{"compound": "Ni5Cd4Ga", "space_group": "#83", "method": "PET-OMat-S (machine-learned potential)", "average volume per atom [Å³ per atom]": 14.7}